DFT results

r2SCAN+rVV10 predicts that (3-aminopropyl)triethoxysilane adsorbed on amorphous SiO2 with 4.1 Si-CH3 per nm² (coverage 0.69 per nm², intact) (remark: one small patch, and a learned potential made the glass) has a length of the shortest N-H···O H-bond, measured from the adsorbate H atom to the acceptor of 2.21 Å.